Simulation summary

LAK run on NiAs-type niobium(II) sulfide, under biaxial strain of -3% in the (101̄0) plane finished: density of states within about 0.2 eV of the Fermi level = 0.633 states/eV per atom, mean Fermi velocity = 5.449 10⁵ m/s, energy relative to the unstrained cell = 27.59 meV/atom, mean in-plane stress, positive in tension = -8.971 GPa
DFT-LDA run on Hf₃Se₂ [I4/mmm], fixed Hf₃Te₂ cell finished: density of states within about 0.2 eV of the Fermi level = 0.347 states/eV per atom
DFT (PBEsol) run on Rh2PtAl3 [P4/mmm], on the lattice of Rh2CuAl3 finished: density of states within about 0.2 eV of the Fermi level = 0.451 states/eV per atom, Drude plasma energy (mean over directions) = 5.460 eV, Drude plasma energy (in the basal plane) = 5.277 eV, Drude plasma energy (along c) = 5.809 eV, resistivity times mean free path, ρλ (mean over directions) = 10.41 10⁻¹⁶ Ω m², resistivity times mean free path, ρλ (in the basal plane) = 11.52 10⁻¹⁶ Ω m²
MN15-L run on Ge3Pb5 [P-43m] finished: density of states within about 0.2 eV of the Fermi level = 0.209 states/eV per atom
DFT (PBEsol) run on Ga₂Sb [P6₃/mmc] (remark: doubtful) finished: density of states within about 0.2 eV of the Fermi level = 0.400 states/eV per atom
rev-vdW-DF2 run on Zn₃Ti₂Hf [P3̄m1] finished: density of states within about 0.2 eV of the Fermi level = 0.390 states/eV per atom
AM05 run on FeSi-type AlPd, applied [110]–[001] shear of +2.25% finished: density of states within about 0.2 eV of the Fermi level = 0.264 states/eV per atom, energy relative to the unstrained cell = 1.631 meV/atom, shear stress = 1.654 GPa
DFT (PBEsol) run on HfZrVN3 [P3m1], on the lattice of HfZrTiN3 finished: density of states within about 0.2 eV of the Fermi level = 0.512 states/eV per atom, Drude plasma energy (mean over directions) = 5.693 eV, Drude plasma energy (in the basal plane) = 5.678 eV, Drude plasma energy (along c) = 5.721 eV, resistivity times mean free path, ρλ (mean over directions) = 8.428 10⁻¹⁶ Ω m², resistivity times mean free path, ρλ (in the basal plane) = 7.808 10⁻¹⁶ Ω m²